Calculated properties

- 1T-MoTe₂: SevenNet-l3i5 (machine-learned potential) (remark: doubtful: it includes the strain energy of another functional's geometry) energy relative to the P21/m phase 50.89 meV atom⁻¹
- MoO₃ in Cmcm: r2SCAN+rVV10 (remark: doubtful: it includes the strain energy of another functional's geometry) energy relative to the P21/m phase 22.25 meV atom⁻¹
- B2 NiTi in Pm-3m: SCAN (remark: doubtful: it includes the strain energy of another functional's geometry) energy relative to the P21/m phase 81.24 meV atom⁻¹
- AsP₂ in C2/m: DFT-LDA (remark: doubtful: it includes the strain energy of another functional's geometry) energy relative to the P21/m phase -75.03 meV atom⁻¹